{"formula": "W2MoHfS8", "sg": "P3m1, #156", "xc": "GFN1-xTB (tight binding)", "remark": "doubtful: it relaxed to a cell whose proportions differ from the given one's by over 8%", "calculated E_g [eV]": 0.25}
{"formula": "CsLaNb2O7", "sg": "P4/mmm, #123", "case": "+2% [100] uniaxial strain, lateral dimensions fixed", "xc": "HSE06@PBE", "calculated E_g [eV]": 3.45}
{"formula": "Al2AsSb", "sg": "R3m, #160", "case": "(10-10) plane strained biaxially by +2.4%, remaining dimensions unchanged", "xc": "PBEsol+D3", "calculated E_g [eV]": 0.16}
{"formula": "Bi2FeAlO6", "sg": "R-3, #148", "case": "+1% (0001) biaxial strain", "xc": "HSE06 hybrid DFT", "calculated E_g [eV]": 2.78}
{"formula": "NbGeC2", "sg": "P6_3mc, #186", "case": "under an applied pressure of 6 GPa", "xc": "DFT (PBE)", "calculated E_g [eV]": 0.00}
{"formula": "N-phase NaNbO3", "xc": "HSEsol", "calculated E_g [eV]": 4.15, "experimental value": "NaNbO3 (orthorhombic perovskite, Pbcm): band gap = 3.45 eV"}
{"formula": "SrTiO3", "sg": "P63/mmc", "case": "-1% uniaxial strain along [1-100]", "xc": "DFT (PBEsol)", "calculated E_g [eV]": 1.89, "experimental value": "unstrained SrTiO3 (cubic perovskite): band gap = 3.25 eV (indirect)"}
{"formula": "CrPt3Si4", "sg": "R3", "xc": "HSE06 hybrid DFT", "calculated E_g [eV]": 0.00}